Computed values

When the (111) facet of cubic CeO2 (d_slab = 6.2 Å) is calculated with PW91, the calculated band gap Eg is 1.92 eV. As measured, bulk CeO2 (Fm-3m) has a band gap of 3.2 eV (bulk).
When Sn2SiGe3 (P3m1) is calculated with rev-vdW-DF2 (remark: doubtful), the density of states within about 0.2 eV of the Fermi energy is 0.048 states/eV per atom.
When the (11-20) facet of Co3Si2 (P-6m2) (d_slab = 5.6 Å) is calculated with r2SCAN+rVV10, the density of states within about 0.2 eV of the Fermi energy is 0.708 states/eV per atom, the spin polarization near EF is -37.23 % and the maximum atom-resolved spin moment is 1.201 μB.
We ran DFT-LDA on the (110) facet of face-centered cubic Au (d_slab = 13.2 Å) and found that its density of states within about 0.2 eV of the Fermi energy is 0.328 states/eV per atom.
We ran r2SCAN+D4 on a neutral N vacancy in Al3NO3 (R-3m) (56-atom cell) and found that its M_tot per cell is 1 μB and its maximum atom-resolved spin moment is 0.183 μB.
When the (010) facet of Cu2SnS3 (Cc) (d_slab = 17.1 Å) is calculated with GGA-PBEsol, the EA is 4.90 eV.
When the (110) facet of Ti2RuAl (P4/mmm) (d_slab = 6.6 Å) is calculated with GGA-PBEsol, the density of states within about 0.2 eV of the Fermi energy is 0.904 states/eV per atom.
When In7N2P5 (Cm) is calculated with PET-OMAD-S (machine-learned potential), the G_Hill is 32.38 GPa, the E_VRH is 85.19 GPa, the Poisson's ratio (Hill) is 0.316 and the Vickers hardness (empirical model) is 4.889 GPa.